{"formula": "Mn₂TaSe₆", "sg": "C2/m", "xc": "DFT (r2SCAN)", "shear modulus [GPa]": 28, "Young's modulus [GPa]": 70}
{"formula": "stannite Cu₂CdGeS₄", "xc": "DFT (r2SCAN)", "shear modulus [GPa]": 30, "Young's modulus [GPa]": 79}
{"formula": "Sr₃Pd₂P₃", "sg": "P6̄2m", "xc": "DFT (r2SCAN)", "shear modulus [GPa]": 26, "Young's modulus [GPa]": 68}
{"formula": "CrMnB2", "sg": "Amm2", "xc": "DFT (r2SCAN)", "shear modulus [GPa]": 214, "Young's modulus [GPa]": 504}
{"formula": "Ti5As3", "sg": "Pnma", "xc": "DFT (r2SCAN)", "shear modulus [GPa]": 59, "Young's modulus [GPa]": 157}
{"formula": "MnPtAl", "sg": "P6̄2m", "xc": "DFT (r2SCAN)", "shear modulus [GPa]": 50, "Young's modulus [GPa]": 133}
{"formula": "1T-HfTe₂", "xc": "r²SCAN+D4", "shear modulus [GPa]": 19, "Young's modulus [GPa]": 44}
{"formula": "Sc₂SeS₂", "sg": "C2/m", "xc": "DFT (r2SCAN)", "shear modulus [GPa]": 39, "Young's modulus [GPa]": 97}
{"formula": "CrVO₅", "sg": "P4/n", "xc": "r²SCAN+U+rVV10", "shear modulus [GPa]": 45, "Young's modulus [GPa]": 103}
{"formula": "HfW₇", "sg": "Im3̄m", "xc": "DFT (r2SCAN)", "shear modulus [GPa]": 130, "Young's modulus [GPa]": 340}
{"formula": "scheelite-type AgReO₄", "xc": "DFT (r2SCAN)", "shear modulus [GPa]": 13, "Young's modulus [GPa]": 36}
{"formula": "Ti4GaC2", "sg": "P63/mmc", "xc": "r²SCAN+rVV10", "shear modulus [GPa]": 93, "Young's modulus [GPa]": 232}
{"formula": "Mn₃Fe₂Ge₃O₁₂ garnet", "xc": "r²SCAN+U", "shear modulus [GPa]": 58, "Young's modulus [GPa]": 154}
{"formula": "D019 MoRh3", "sg": "P63/mmc", "xc": "DFT (r2SCAN)", "shear modulus [GPa]": 142, "Young's modulus [GPa]": 367}
{"formula": "Sr₃Nb₂O₈", "sg": "R3̄", "xc": "r²SCAN+rVV10", "shear modulus [GPa]": 34, "Young's modulus [GPa]": 91}
{"formula": "W₅Si₃N", "sg": "P6₃/mcm", "xc": "DFT (r2SCAN)", "shear modulus [GPa]": 105, "Young's modulus [GPa]": 279}
{"formula": "ZnInGaO₄", "sg": "R3m", "xc": "DFT (r2SCAN)", "shear modulus [GPa]": 64, "Young's modulus [GPa]": 171}
{"formula": "Cs₂Pd₃Bi₂", "sg": "C2/m", "xc": "r²SCAN+rVV10", "shear modulus [GPa]": 11, "Young's modulus [GPa]": 30}
{"formula": "Ce₃Pt₃Bi₄", "sg": "I4̄3d", "case": "without spin polarization", "xc": "DFT (r2SCAN)", "shear modulus [GPa]": 40.8, "Young's modulus [GPa]": 107}
{"formula": "MgP₄O₆Cl₁₀", "sg": "P1̄", "xc": "r²SCAN+rVV10", "shear modulus [GPa]": 5, "Young's modulus [GPa]": 12}
{"formula": "Mn₂Pd₅Cu", "sg": "Cmmm", "xc": "DFT (r2SCAN)", "shear modulus [GPa]": 55, "Young's modulus [GPa]": 147}
{"formula": "Ni₁₅Ti₄O₂₄", "sg": "P3̄m1", "xc": "r²SCAN+U", "shear modulus [GPa]": 81, "Young's modulus [GPa]": 213}
{"formula": "ScMg2Sn", "sg": "P4/mmm", "xc": "DFT (r2SCAN)", "shear modulus [GPa]": 47, "Young's modulus [GPa]": 112}
{"formula": "RbCaSb", "sg": "P4/nmm", "xc": "DFT (r2SCAN)", "shear modulus [GPa]": 10, "Young's modulus [GPa]": 26}